* amorphous Al₂O₃ film surface with an areal OH density of 7.2/nm², (cyclopentadienyl)indium adsorbed on a full inhibitor layer of aniline (bound by aniline + OH* → C6H6N* + H2O; 4.5 per nm²), less one molecule per cell,, 1.11 nm² cell, gas at 10 Pa: transition-state theory on optB88-vdW//r2SCAN+rVV10 (remark: not checked against measurements; one patch of a glass that a learned potential made; the slab has a lower form; with estimated vibrations) log10 of the equilibrium fractional coverage of the molecular (non-dissociated) precursor state at 250 °C, ignoring its reactions -7.7
* bare Cu(100) slab, reaction Hf(NMe2)4 → C8H23HfN4* + H* (by C-H scission; Hf(NMe2)4 = tetrakis(dimethylamido)hafnium) at a full inhibitor layer of butanethiol (bound by BuSH → C4H9S* + ½ H2; 5.9 per nm²), less one molecule per cell,, 1.01 nm² cell, gas at 10 Pa: transition-state theory on r2SCAN+rVV10 (remark: not checked against measurements; a higher saddle may lie on the way; a product has no bond to the surface, and might desorb; the reference layer relaxed to a lower form; with estimated vibrations) log10 of the net rate per site in s⁻¹ at 150 °C, for this reaction in the absence of competing ones -35.0, log10 of the net rate per site in s⁻¹ at 250 °C, for this reaction in the absence of competing ones -29.3, log10 of the net rate per site in s⁻¹ at 350 °C, for this reaction in the absence of competing ones -25.5
* bare W(110) slab, reaction [C4H9S]* + Mo(MeCp)(CO)2(NO) → MeCp* + [C4H9S]Mo(CO)2(NO) (Mo(MeCp)(CO)2(NO) = dicarbonyl(methylcyclopentadienyl)(nitrosyl)molybdenum) at a full inhibitor layer of butanethiol (bound by BuSH → C4H9S* + ½ H2; 6.1 per nm²), less one molecule per cell,, 1.48 nm² cell: rev-vdW-DF2//r2SCAN+rVV10 (remark: not checked against measurements; from a constrained structure, not a true saddle; the reference layer relaxed to a lower form) ΔE‡ relative to the separated reactants 2.81 eV, activation barrier relative to the adsorbed state 3.36 eV
* hydroxylated rutile SnO₂(110), with 4.7 terminal OH and 4.7 bridging OH per nm², MoO2Cl2 adsorbed on a full inhibitor layer of (dimethylamino)trimethylsilane (bound by SiMe3(NMe2) + H* → SiC3H9* + C2H7N; 2.3 per nm²), less one molecule per cell,, 1.29 nm² cell: r2SCAN+rVV10 (remark: sensitive to the slab's thickness) closest approach of the molecule's O to any surface H atom 1.69 angstrom, closest approach of the molecule's Mo to any surface O atom 2.21 angstrom, z(Mo, precursor) − z(top heavy atom, undisturbed layer) -0.8 angstrom, Bader net charge of the adsorbate -0.15 e
* amorphous SiO₂ film surface with an areal OH density of 4.1/nm², reaction O-H* + Si(NCO)4 → O-Si(NCO)3* + HNCO at a full inhibitor layer of (dimethylamino)trimethylsilane (bound by SiMe3(NMe2) + H* → SiC3H9* + C2H7N; 2.8 per nm²), less one molecule per cell,, 1.45 nm² cell: optB88-vdW//r2SCAN+rVV10 (remark: not checked against measurements; one patch of a glass that a learned potential made; the slab has a lower form) ΔE‡ relative to the separated reactants 0.55 eV, activation barrier relative to the adsorbed state 1.65 eV, inhibitor-induced shift in transition-state energy (inhibited minus uninhibited surface, each at its best site) 0.37 eV, reaction energy from the separated reactants to the adsorbed products -1.04 eV, net reaction energy with reactants and products at infinite separation -0.53 eV
* TiN(111), with a full layer of O in the places of the next N, and H on one O in three, carrying the product of O-H* + Ru(tmm)(CO)3 → O-Ru(CO)3(tmm·H)*, H2 adsorbed, 0.93 nm² cell, gas at 10 Pa: transition-state theory on optB88-vdW//r2SCAN+rVV10 (remark: not checked against measurements; the precursor's own reaction is doubtful; the reference surface relaxed to a lower form) log10 of the equilibrium fractional coverage of the molecular (non-dissociated) precursor state at 250 °C, ignoring its reactions -7.6
* bare Ru(0001) slab, triethylaluminium adsorbed on a full inhibitor layer of butanethiol (bound by BuSH → C4H9S* + ½ H2; 5.7 per nm²), 1.57 nm² cell: transition-state theory on optB88-vdW//r2SCAN+rVV10 (remark: not checked against measurements; with estimated vibrations) log10(k_des/s⁻¹) for molecular desorption at 150 °C 10.5, log10(k_des/s⁻¹) for molecular desorption at 250 °C 11.8, log10(k_des/s⁻¹) for molecular desorption at 350 °C 12.7
* amorphous HfO₂ film surface with an areal OH density of 6.7/nm², reaction O-H* + HfCl4 → O-HfCl3* + HCl at a full inhibitor layer of pinacolborane (bound by HBpin + H* → BC6H12O2* + H2; 3.3 per nm²), 1.19 nm² cell, gas at 10 Pa: transition-state theory on ωB97M-V//r2SCAN+rVV10 (remark: not checked against measurements; from a constrained structure, not a true saddle; includes a rearrangement of the surface; one patch of a glass that a learned potential made; other bonds change too; the separated products may be too high; the true top may be higher; with estimated vibrations) log10 of the net rate per site in s⁻¹ at 150 °C, for this reaction in the absence of competing ones -15.3, log10 of the net rate per site in s⁻¹ at 250 °C, for this reaction in the absence of competing ones -12.6, log10 of the net rate per site in s⁻¹ at 350 °C, for this reaction in the absence of competing ones -10.8
* amorphous MoO3 with 4.1 OH per nm² (a model of molybdenum's native oxide), carrying the product of Mo(cht)(CO)3 → Mo(cht)(CO)2* + CO, H2 adsorbed, 1.46 nm² cell, gas at 10 Pa: transition-state theory on r2SCAN+rVV10 (remark: not checked against measurements; one patch of a glass that a learned potential made; the precursor's own reaction is doubtful; the reference surface relaxed to a lower form) log10 of the equilibrium fractional coverage of the molecular (non-dissociated) precursor state at 250 °C, ignoring its reactions -5.6
* bare Mo(110) slab, reaction [C4H9S]* + MoCp2H2 → H* + [C4H9S]MoH(C5H5)2 (MoCp2H2 = bis(cyclopentadienyl)dihydridomolybdenum) at a full inhibitor layer of butanethiol (bound by BuSH → C4H9S* + ½ H2; 5.9 per nm²), 1.54 nm² cell, gas at 10 Pa: transition-state theory on r2SCAN+rVV10 (remark: not checked against measurements; a higher saddle may lie on the way; from a constrained structure, not a true saddle; the top may be a constrained point on the way into the layer; with estimated vibrations) log10 of the net rate per site in s⁻¹ at 150 °C, for this reaction in the absence of competing ones -54.3, log10 of the net rate per site in s⁻¹ at 250 °C, for this reaction in the absence of competing ones -44.2, log10 of the net rate per site in s⁻¹ at 350 °C, for this reaction in the absence of competing ones -37.2
* amorphous Si₂N₂O functionalized with NH₂ at 1.7/nm², OH at 3.4/nm² and NH at 3.4/nm², reaction O-H* + Hf(NMe2)4 → O-Hf(NMe2)3* + HNMe2 (Hf(NMe2)4 = tetrakis(dimethylamido)hafnium) at a full inhibitor layer of (dimethylamino)trimethylsilane (bound by SiMe3(NMe2) + H* → SiC3H9* + C2H7N; 2.5 per nm²), 1.18 nm² cell: HSE06-D3(BJ)//r2SCAN+rVV10 (remark: not checked against measurements; from a constrained structure, not a true saddle; its edge-sharing tetrahedra may be unusually reactive; one patch of a glass that a learned potential made; the slab has a lower form) ΔE‡ relative to the separated reactants 3.42 eV, activation barrier relative to the adsorbed state 4.13 eV, inhibitor-induced shift in transition-state energy (inhibited minus uninhibited surface, each at its best site) 4.87 eV
* a-Si₃N₄ with an areal density of 4.3 per nm² for NH₂ and 4.3 per nm² for NH, reaction [C2H3O2]* + MoCp2H2 → H* + [C2H3O2]MoH(C5H5)2 (MoCp2H2 = bis(cyclopentadienyl)dihydridomolybdenum) at a full inhibitor layer of acetic acid (bound by AcOH + NH2* → C2H3O2* + NH3; 4.3 per nm²), less one molecule per cell,, 1.16 nm² cell: r2SCAN+rVV10 (remark: an unconfirmed saddle; one patch of a glass that a learned potential made; the slab has a lower form) partial charge of the reacting Si atom at the transition state from Bader analysis 3.14 e, partial charge of the reacting O atom at the transition state from Bader analysis -1.34 e, partial charge of the reacting Mo atom at the transition state from Bader analysis 1.46 e, partial charge of the reacting H atom at the transition state from Bader analysis -0.68 e